1. TiPTe in Immm: r²SCAN K_0 75 GPa
2. Ir2WGa in P4/mmm: r²SCAN K_0 292 GPa
3. α-indium iodate: r²SCAN K_0 28 GPa
4. Ga4AgCu3Y2 in No. 115: r²SCAN K_0 101 GPa
5. BiSnP in No. 12: r2SCAN+rVV10 K_0 53 GPa
6. Hf3NiAu2Al3 in P-62m: r²SCAN K_0 155 GPa
7. Ir4Mg2SrSi4 in No. 121: r²SCAN K_0 150 GPa
8. C12H32Se2Si4 in No. 2: r2SCAN+rVV10 K_0 9 GPa
9. ordered CdTe0.5S0.5 in No. 160: r2SCAN+rVV10 K_0 50 GPa
10. Pt3PdBa2Ge4 in No. 115: r²SCAN K_0 92 GPa
11. MnRhP2 in Pmc21: r²SCAN K_0 114 GPa
12. CuZrP2 in No. 129: r²SCAN K_0 141 GPa